DFT results

We ran DFT (LDA) on Y3Sc3RhPbSi (P-6) (remark: doubtful: it includes the strain energy of another functional's geometry) and found that its alloy formation enthalpy from the P-62m parent compounds Y3Sc3RhSi2 and Y3Sc3RhPb2 is 3.744 meV/atom.